First-principles data

crystal  case  method  remark  result
amorphous SiO2 with 4.1 OH per nm²  band of the O-H stretch of hydrogen-bonded OH bonded to Si (the higher in wavenumber of 2 such; one mode per cell) at the reacting site before the step O-H* + O-MoCl4* → (O)2MoCl3* + HCl (earlier: MoCl5 binds at O-H and loses Cl as HCl), 1.5 nm² cell  rev-vdW-DF2  not checked against measurements; one small patch, and a learned potential made the glass  integrated IR absorption intensity per cell, polarised along the surface normal 4.7 km/mol
monoclinic HfO$_{2}$  $\mathrm{Lu_{Hf}}$-$\mathrm{V_{O}}$ associate, oxygen site having 3 hafnium neighbours, mean distance 2.08 Å, excess of spin-up over spin-down worth 1 μB at charge 0 and 0 μB at charge -1  HISS  such barriers missed their lab check, and real ones can be far lower  E$_{b}$,n (classical, CC diagram, q = 0 before capture) 0.04 eV; nonradiative electron capture barrier in the Marcus approximation, charge state 0 before capture 0.03 eV